Computed values

RPBE//r2SCAN+rVV10 predicts that the reaction Si-H* + Cu(hfac)(vtms) → Si-Cu(vtms)* + Hhfac (ligand exchange on a hydrogen-ended surface; vtms = vinyltrimethylsilane) on Si(100)-(2×1) with a monolayer of hydrogen (one H on every dimerized Si) (simulation box cross-sectional area: 1.18 nm2) (remark: not checked against measurements) has an adsorption energy E_ads of the reactant (negative = exothermic) of 0.49 eV, a ΔE_rxn (separated reactants → separated products) of 0.88 eV, a reaction energy at the best site found, after byproduct desorption and relative to the separated reactants of 0.84 eV, an E(adsorbed products before desorption) − E(separated reactants) of 1.69 eV and a volatile by-product desorption energy of -0.81 eV.

HSE06-D3(BJ)//r2SCAN+rVV10 gives the reaction O-H* + ZrCp(NMe2)3 → O-Zr(C5H5)(NMe2)2* + HNMe2 (first ligand exchange) on hydroxylated α-Al₂O₃(0001) with 5.1 terminal OH and 5.1 bridging OH per nm² (slab model with a 1.37 nm² lateral cell) (remark: not checked against measurements) an E_ads before reaction (negative = bound) of -1.71 eV and an E(separated products, best site found) − E(separated reactants) of -1.96 eV.

RPBE//r2SCAN+rVV10 predicts that the reaction B2H6(g) → BH3* + BH3(g) (dissociative adsorption) at the two atoms of one dimer (bare Ge and bare Ge) on Ge(001)-2×1, otherwise covered with H, at +1.5% in-plane strain (slab model with a 2.64 nm² lateral cell) (remark: not checked against measurements) has an E_ads before reaction (negative = bound) of 0.14 eV, a ΔE_rxn from the separated reactants to the separated products of 1.34 eV and an E(separated products, best site found) − E(separated reactants) of 0.98 eV.

RPBE//r2SCAN+rVV10 predicts that the etch step (*O)3SiF + HF(g) → (*O)2SiF2 + *OH (HF breaking the Si-O back bond) on amorphous SiO₂ (4.1 OH/nm²) (site with one Si atom initially bonded to one F (1.59 Å) and three O (1.60, 1.63, 1.63 Å), 1.45 nm² surface cell) (remark: not checked against measurements; one patch of a glass that a learned potential made; one site of one small amorphous model; the reference surface relaxed to a lower form; the surface is metastable, as it has a lower form) has an E_ads before reaction (negative = bound) of -0.29 eV.

r2SCAN+rVV10 gives the etch step (*O)Si(OH)3 + H2O(g) → *OH + Si(OH)4(g) (H2O breaking the last Si-O back bond, with a neighbouring group of the surface as the proton's relay; once the site has reacted with 2 H2O) on Si₂N₂O (amorphous, surface groups per nm²: 1.7 NH₂, 3.4 OH, 3.4 NH) (reaction site: Si, initial bonds to O: 1.62, 1.63, 1.63 and 1.68 Å, bond broken: 1.68 Å, cell area: 1.18 nm²) (remark: not checked against measurements; one patch of a glass that a learned potential made; one site of one small amorphous model; the surface is metastable, as it has a lower form) an adsorption energy E_ads before reaction (negative = exothermic) of -0.70 eV.

ωB97M-V//r2SCAN+rVV10 predicts that the ligand transfer F* + SiHCl(CH3)2 → Cl* + SiHF(CH3)2, which hands Cl to a top Li atom (originally bonded to 5 F) on LiF(100) facet (periodic surface cell, 1.18 nm² in area) (remark: not checked against measurements) has an E_ads before reaction (negative = bound) of -0.37 eV, an energy of reaction from the isolated reactants to the adsorbed products, without desorption of 0.46 eV and a net reaction energy including product desorption, relative to the separated reactants, for the lowest-energy surface form found of -0.13 eV.

HSE06-D3(BJ)//r2SCAN+rVV10 gives the reaction O-AlMe(OiPr)* + H2O → O-Al(OH)(OiPr)* + CH4 (co-reactant's ligand exchange; following O-H* + AlMe2(OiPr) → O-AlMe(OiPr)* + CH4; the grafted Al is bonded to one O and one OH of the surface) on hydroxylated hexagonal La2O3(0001), with 10.0 OH per nm² (1.20 nm² cell) (remark: not checked against measurements) an E_ads before reaction (negative = bound) of -0.76 eV, a ΔE_rxn from the separated reactants to the separated products of -1.50 eV, an energy of reaction from isolated reactants to adsorbed products, before any product desorbs of -1.73 eV and an energy of desorption of the gaseous product of 0.23 eV.

r2SCAN+rVV10 gives the reaction N-Ti(NH2)(NMe2)2* + NH3 → N-Ti(NH2)2(NMe2)* + HNMe2 (co-reactant's ligand exchange; following N-H* + Ti(NMe2)4 → N-Ti(NMe2)3* + HNMe2 and then N-Ti(NMe2)3* + NH3 → N-Ti(NH2)(NMe2)2* + HNMe2; the grafted Ti is bonded to one NH of the surface) on β-Si₃N₄(0001) functionalized with 6.0 NH₂ and 6.0 NH per square nanometer (simulation box cross-sectional area: 1.50 nm2) (remark: not checked against measurements) an adsorption energy E_ads of the reactant (negative = exothermic) of -0.35 eV, a ΔE_rxn (separated reactants → separated products) of 0.32 eV, a reaction energy at the best site found, after byproduct desorption and relative to the separated reactants of 0.22 eV, an E(adsorbed products before desorption) − E(separated reactants) of 0.22 eV and a volatile by-product desorption energy of 0.10 eV.

HSE06-D3(BJ)//r2SCAN+rVV10 predicts that the etch step (*Si)CH3 + H(g) → *Si• + CH4(g) (H• breaking the last C-Si back bond, from the C side; once the site has reacted with 2 H2) on 4H-SiC(0001̄) surface with each topmost C atom terminated by one H atom (simulation box with 0.98 nm² in-plane area) (remark: not checked against measurements; on the hexagonally stacked one of this polytype's two terraces) has an adsorption energy E_ads before reaction (negative = exothermic) of -0.03 eV.

RPBE//r2SCAN+rVV10 predicts that the reaction N2H4 → NHNH2* + H* (dissociative adsorption) on bare monoclinic ZrO2(-111) (1.33 nm² cell) (remark: not checked against measurements) has an adsorption energy E_ads of the reactant (negative = exothermic) of -0.84 eV, an E_rxn of the product vs. separated reactants of -0.22 eV and a ΔE from the isolated reactants to the product at the lowest-energy site found of -0.57 eV.

rev-vdW-DF2//r2SCAN+rVV10 predicts that the reaction O-H* + Ta(NMe2)5 → O-Ta(NMe2)4* + HNMe2 (first ligand exchange) on hydroxylated anatase TiO₂(001), OH_t density = 4.7 nm⁻² (t = terminal) (slab model with a 1.28 nm² lateral cell) (remark: not checked against measurements; charge probably enters the slab's conduction band, so it's sensitive to the k-mesh and method) has an E_ads before reaction (negative = bound) of -0.70 eV.

HSE06-D3(BJ)//r2SCAN+rVV10 predicts that the ligand transfer F* + AlCl(CH3)2 → Cl* + AlF(CH3)2, which hands Cl to a top Hf atom (originally bonded to 6 F) on amorphous HfOF2 (1.39 nm² cell) (remark: not checked against measurements; one site of one small amorphous model) has an E_ads before reaction (negative = bound) of -2.00 eV, a ΔE_rxn (separated reactants → separated products) of 0.02 eV, an energy of reaction from the isolated reactants to the adsorbed products, without desorption of -2.04 eV and a ΔE_des of the gaseous product of 2.07 eV.

RPBE//r2SCAN+rVV10 predicts that the reaction Al(CH3)3(g) → Al(CH3)2* + CH3* (dissociative adsorption; Al(CH3)2 goes to the N atom and CH3 to the Ga atom) at two top atoms that face each other across a trough (bare Ga and bare N) on adsorbate-free GaN(101̄0) (slab model with a 1.32 nm² lateral cell) (remark: not checked against measurements) has an E_ads before reaction (negative = bound) of -0.62 eV and a reaction energy with the separated reactants as the zero of energy, to the product of -1.12 eV.

r2SCAN+rVV10 predicts that the etch step *Sn + *OH + HF(g) → *Sn-F + H2O(g) (HF turning OH into H2O) on hydroxylated rutile SnO2(110), with 4.7 terminal OH and 4.7 bridging OH per nm² (simulation box with 1.29 nm² in-plane area) (remark: not checked against measurements; sensitive to the slab's thickness) has an adsorption energy E_ads before reaction (negative = exothermic) of -0.76 eV, a ΔE (separated reactants → separated products) of -0.22 eV and an E(separated products) − E(separated reactants) at the best site found of -0.22 eV.

RPBE//r2SCAN+rVV10 predicts that the ligand transfer F* + SiCl2(CH3)2 → Cl* + SiFCl(CH3)2, which hands Cl to the added Zn atom (originally bonded to 5 F) on ZnF₂ (110) with one ZnF₂ unit added (periodic surface cell, 1.65 nm² in area) (remark: not checked against measurements) has an E_ads before reaction (negative = bound) of -0.42 eV, an energy of reaction from the isolated reactants to the adsorbed products, without desorption of -0.89 eV and a net reaction energy including product desorption, relative to the separated reactants, for the lowest-energy surface form found of -0.74 eV.

HSE06-D3(BJ)//r2SCAN+rVV10 predicts that the reaction AsH3(g) → AsH2* + H* (dissociative adsorption; AsH2 goes to the In atom and H to the As atom) at two bonded surface atoms (bare In and bare As) on adsorbate-free GaAs(110) (slab model with a 1.35 nm² lateral cell) (remark: not checked against measurements) has an E_ads before reaction (negative = bound) of -0.79 eV and a reaction energy with the separated reactants as the zero of energy, to the product of -0.85 eV.

rev-vdW-DF2//r2SCAN+rVV10 gives the reaction Sb(CH3)3(g) → Sb(CH3)2* + CH3* (dissociative adsorption; Sb(CH3)2 goes to the As atom and CH3 to the In atom) at two bonded surface atoms (bare In and bare As) on adsorbate-free InAs(110) (slab model with a 1.57 nm² lateral cell) (remark: not checked against measurements) an E_ads before reaction (negative = bound) of -0.83 eV and a reaction energy with the separated reactants as the zero of energy, to the product of -0.86 eV.

HSE06-D3(BJ)//r2SCAN+rVV10 gives the etch step CH2F2(g) → CH2F (on 1 O) + F (on 1 W) (CH2F2 breaking its C-F bond) on clean (001)-oriented slab of monoclinic WO₃ (periodic surface cell, 1.08 nm² in area) (remark: not checked against measurements) an E_ads before reaction (negative = bound) of -0.49 eV and a reaction energy with the separated reactants as the zero of energy of -0.19 eV.

r2SCAN+rVV10 predicts that the reaction O-H* + SiH4 → O-SiH3* + H2 (first ligand exchange) on monoclinic HfO₂(1̄11) hydroxylated to 2.3 terminal OH/nm² and 2.3 bridging OH/nm² (simulation box cross-sectional area: 1.31 nm2) (remark: not checked against measurements) has an adsorption energy E_ads of the reactant (negative = exothermic) of -0.50 eV, a ΔE_rxn (separated reactants → separated products) of -1.09 eV, a reaction energy at the best site found, after byproduct desorption and relative to the separated reactants of -1.22 eV, an E(adsorbed products before desorption) − E(separated reactants) of -1.18 eV and a volatile by-product desorption energy of 0.09 eV.

RPBE//r2SCAN+rVV10 gives the ligand transfer F* + NbCl5 → Cl* + NbFCl4, which hands Cl to a top In atom (originally bonded to 6 F) on InF3(01-12) (1.17 nm² cell) (remark: not checked against measurements) an E_ads before reaction (negative = bound) of -0.47 eV and a ΔE_rxn (separated reactants → separated products) of -0.48 eV.

HSE06-D3(BJ)//r2SCAN+rVV10 predicts that the ligand transfer F* + BCl3 → Cl* + BFCl2, which hands Cl to a top Al atom (originally bonded to 5 F; already with 1 Cl in place of as many F) on 5-fold site of α-AlF₃(011̄2) (periodic surface cell, 1.92 nm² in area) (remark: not checked against measurements; other bonds change too) has an E_ads before reaction (negative = bound) of -0.71 eV.

r2SCAN+rVV10 predicts that the reaction H2Se(g) → SeH* + H* (dissociative adsorption; SeH goes to the Al atom and H to the As atom) at two bonded surface atoms (bare Al and bare As) on clean AlAs(110) slab (simulation box cross-sectional area: 1.36 nm2) (remark: not checked against measurements) has an adsorption energy E_ads of the reactant (negative = exothermic) of -1.09 eV and an E_rxn of the product vs. separated reactants of -1.38 eV.

rev-vdW-DF2//r2SCAN+rVV10 predicts that the etch step *NH + HF(g) → F (on 1 Zr) + *NH-H (HF splitting its H-F bond; once the site has reacted with 1 HF) on adsorbate-free ZrN(100) (periodic surface cell, 1.36 nm² in area) (remark: not checked against measurements) has an E_ads before reaction (negative = bound) of -1.19 eV and a reaction energy with the separated reactants as the zero of energy of -1.88 eV.

r2SCAN+rVV10 gives the etch step CH2F2(g) → CH2F (on 1 Ge) + F (on 1 Si) (CH2F2 breaking its C-F bond) on Si₀.₅Ge₀.₅(100) p(2×2), clean, with buckled (asymmetric) dimers (simulation box with 1.22 nm² in-plane area) (remark: not checked against measurements; one random arrangement of the alloy) an adsorption energy E_ads before reaction (negative = exothermic) of -0.29 eV and a product energy minus the sum of the isolated reactant energies of -2.53 eV.

r2SCAN+rVV10 gives the etch step CH3F(g) → CH3 (on 3 Re) + F (on 3 Re) (CH3F breaking its C-F bond) on Re(0001) at zero adsorbate coverage (periodic surface cell, 1.05 nm² in area) (remark: not checked against measurements) an E_ads before reaction (negative = bound) of -0.42 eV and a reaction energy with the separated reactants as the zero of energy of -2.15 eV.

ωB97M-V//r2SCAN+rVV10 predicts that the reaction Mg(C5H5)2(g) → MgC5H5* + C5H5* (dissociative adsorption; MgC5H5 goes to the N atom and C5H5 to the Al atom) at two top atoms that face each other across a trough (bare Al and bare N) on clean AlN(11-20) (1.07 nm² cell) (remark: not checked against measurements; crowded by its periodic images) has an E_ads before reaction (negative = bound) of -2.03 eV.